First-principles data

formula	symmetry	system	theory	remark	ω_max(Γ) [1/cm]
LaS3Sc	Cmcm	with the lattice vectors of LaYS3	DFT (r2SCAN)	without LO-TO splitting	306
argon	Pm-3n	pressurized to 1.5 GPa	r²SCAN+D3(BJ)	without LO-TO splitting	176
Ra2AuInO4	P4/mmm	+0.75% biaxial strain in the (110) plane	hybrid DFT (HSE06)	without LO-TO splitting	626
Bi3BrO4	P4/mmm	-	DFT-PBEsol	without LO-TO splitting	489
CoGaHfOs	F-43m	with the lattice vectors of HfFeCoGa	hybrid DFT (HSE06)	without LO-TO splitting	261
BClMg2N2	C2/c	-	B3LYP	without LO-TO splitting	1746
BiCu2LaO2Te2	P4mm	-	MACE-MPA-0 (machine-learned potential)	without LO-TO splitting	342
CaYZn	I4mm	-	SevenNet-l3i5 (machine-learned potential)	without LO-TO splitting	139
PtSSe5Sn2	P3m1	pressurized to 6 GPa	rVV10	without LO-TO splitting	290
BaO6SbV	P312	-	r²SCAN+D3(BJ)	without LO-TO splitting	703
Ni2ZnSb	Fm-3m	-	DFT-PBEsol	without LO-TO splitting	180
ordered Ba0.75Sr0.25	P-6m2	-	HISS	without LO-TO splitting	75